CuMnO2 [P4/mmm, #123], pressurized to 1.5 GPa by PBE -> magnetic moment 0.00 μ_B/atom